According to rev-vdW-DF2, ordered W0.25Mo0.75Se2 [Pm, monoclinic] has an E_f of -0.55 eV per atom.

At the LDA level, Li2FCl [P4/mmm] shows an E_f of -2.39 eV per atom.

At the PET-OMat-S (machine-learned potential) level, Sb3N5 [Imm2] shows an E_f of 0.70 eV per atom.

According to PBE, K4SnS4 [P-43m, cubic] has an E_f of -0.97 eV per atom.

At the PBE+U level, FeTeO3F [P21/c, monoclinic] shows an E_f of -1.86 eV per atom.

According to PBE+D3(BJ), ZrReS2Te2 [P-6m2, hexagonal] has an E_f of -0.45 eV per atom.

At the PBE level, MoNb2N3 [P-62m, hexagonal] shows an E_f of -0.81 eV per atom.

According to LDA, NbWO4 [P-6m2, hexagonal] (remark: doubtful: it includes the strain energy of another functional's geometry) has an E_f of -2.46 eV per atom.

According to PET-OMAD-S (machine-learned potential), ordered AsSbSe0.5Te2.5 [Cm, monoclinic] has an E_f of -0.08 eV per atom.

According to LDA, TiFeI6 [R3, rhombohedral] has an E_f of -0.99 eV per atom.

At the MACE-MPA-0 (machine-learned potential) level, Ag2Cu3NiSn2 [Pm, monoclinic] shows an E_f of 0.03 eV per atom.

At the PBEsol level, CaZn3S4 [P3m1] shows an E_f of -1.01 eV per atom.

At the SevenNet-0 (machine-learned potential) level, Ag5FBr4 [I4/mmm, tetragonal] shows an E_f of -0.52 eV per atom.

At the PBE level, a nanosheet of BeSiCSe shows an E_f of 0.28 eV per atom.

At the MACE-MPA-0 (machine-learned potential) level, Hf2Ta3Nb2C7 [I4mm, tetragonal] shows an E_f of -0.75 eV per atom.

According to PBE, SmMn2BSi [Cmcm, orthorhombic] has an E_f of -0.34 eV per atom.